Compound, Symmetry, Theory, Computed bandgap energy [eV]
rhombohedral V2Zn4O, "R-3m, #166", r²SCAN, 0.00
orthorhombic Pb(OH)2, "Fdd2, #43", HSE, 4.68
cubic Cs2TlScBr6, "Fm-3m, #225", HSE, 3.93
CaMn3Si4O12, Im-3, r2SCAN+U, 4.19
orthorhombic Mn3Fe2B2, "Amm2, #38", r²SCAN, 0.00
cubic Ra2LaReO6, "Fm-3m, #225", PBE0, 1.55
K2SrI4, I-42d, r2SCAN+rVV10, 4.36
orthorhombic ordered Na0.5Li0.5ScO2, "Pmma, #51", HSE, 5.52
triclinic Cs2C7N10, "P1, #1", HSE, 3.37
Fe3Be8Al, I-42d, r²SCAN, 0.00
rhombohedral CsClO3, "R3m, #160", HSE, 7.20
rhombohedral LuHCl, "R-3m, #166", vdW-DF3-opt2, 0.00